{"compound": "a-Si3N4 with an areal density of 4.3 per nm² for NH2 and 4.3 per nm² for NH", "system": "reaction C2H2N3* + H* → triazole at a full inhibitor layer of 1,2,4-triazole (bound by triazole + NH2* → C2H2N3* + NH3; 3.4 per nm²), surface cell area 1.16 nm²", "method": "transition-state theory on ωB97M-V//r²SCAN+rVV10", "remark": "r2SCAN+rVV10 missed its lab check on layers' densities and losses; its edge-sharing tetrahedra may be unusually reactive; one patch of a glass that a learned potential made; the slab has a lower form", "Arrhenius activation energy for desorption of the gaseous product at 250 °C [eV]": 2.01, "log10 k_des (k_des in s⁻¹) for the gaseous product at 250 °C": -1.4}
{"compound": "gas-phase electron-impact dissociative ionization e + GeFBr → GeF⁺ + Br + 2e", "method": "ωB97M-V//ωB97X-D3(BJ)", "remark": "not checked against measurements", "0 K thermochemical threshold energy [eV]": 10.95}